Calculated properties

Crystal	Space group	Case	Functional	Remark	Result
aqueous-phase ligand substitution [Ge(H2O)4]²⁺ + F⁻ → [GeF(H2O)2]⁺ + 2 H2O	-	-	ωB97M-V/SMD//B3LYP-D4 with no outer waters	this method missed its lab check; the method's mean absolute error on like measurements is 9.3 log units	log10 of the binding constant at 25 °C 27.9; standard Gibbs energy of reaction at 25 °C -159.4 kJ/mol
interstitial O near SiO2 on the (0001) and (000-1) faces of 4H-SiC	-	0.6 Å into the amorphous SiO2 from interface 2, the C face, (000-1), of 4H-SiC against SiO2, bonded to 1 C + 2 Si at charge +2, bonded to 2 Si at charge -2, Fermi level at the VBM of 4H-SiC, against O2 molecules	HISS	one site in one model; not checked against measurements	formation energy (charge +1) -1.63 eV; formation energy (charge 0) -2.52 eV; formation energy (charge -1) 0.93 eV; formation energy (charge -2) 4.10 eV
monoclinic HfO2	P21/c	N on O's site next to Sr on Hf's site, charge +2, spin 1/2, on the O site with 3 Hf at a mean 2.08 Å, about C1 symmetry, nucleus: Hf with 7 O at 2.05 to 2.25 Å and 1 N at 2.91 Å, 2.91 Å from the atom with the most spin	PBEsol on HSE06 geometries	the isotropic part lacks core polarization	isotropic ¹⁷⁷Hf hyperfine coupling a 25.9 MHz; axial ¹⁷⁷Hf hyperfine coupling b (A∥ = a + 2b) 1.93 MHz
dissociation of adsorbed CH3O into adsorbed CH3 and O on Rh(100)	-	-	harmonic transition-state theory on rev-vdW-DF2	this method missed its lab check on barriers	log10 of the forward rate constant in s⁻¹ (200 °C) -1.4; log10 of the forward rate constant in s⁻¹ (300 °C) 1.2; log10 of the forward rate constant in s⁻¹ (400 °C) 3.0; log10 of the backward rate constant in s⁻¹ (300 °C, per site at unit coverages) -1.6
the reaction SiH2Cl2* → SiHCl2* + H* on Si-terminated tetragonal WSi2(112) precovered with 18.5 W per nm²	-	1.24 nm² cell	rev-vdW-DF2	this method missed its lab check on clean surfaces' barriers; the layer is metastable; only an estimate, as no saddle converged; a reactant or product has no intact minimum; further bonds break past the saddle	energy of the transition state relative to the gas-phase reactant -3.77 eV
the gas-phase protolysis W(NH2)3Br2 + NH3 → W(NH2)4Br + HBr	-	-	r2SCAN-D4//ωB97X-D3(BJ)	the same calculation in ωB97M-V missed its lab check on activation energies; the saddle lies below the separated products; strong spin-orbit coupling is left out	activation enthalpy at 298 K (from separated reactants, doublet path) 27.9 kJ/mol
alpha-cristobalite SiO2 (101) surface carrying 4.9 × 10¹⁴ single silanols/cm²	-	band of the O-H stretch of OH bonded to Si (one mode per cell) at the reacting site after the step Ru(chd)(CO)3 → Ru(chd)(CO)2* + CO (chd = 1,3-cyclohexadiene), computational cell 1.6 nm² in area	PBEsol	not checked against measurements; the product may have lower forms	infrared intensity (per cell, field normal to the surface) 34 km/mol
near-interface V_Si at SiO2/relaxed Si0.75Ge0.25(001)	-	7.9 Å deep on the Si0.75Ge0.25 side of interface 1, 1 Ge + 3 Si nearest neighbours, EF = E_VBM(Si0.75Ge0.25), referenced to elemental Si	r²SCAN	one site in one model; not checked against measurements	formation energy (charge +2) 4.35 eV; formation energy (charge +1) 3.91 eV; formation energy (charge 0) 3.76 eV; formation energy (charge -2) 4.51 eV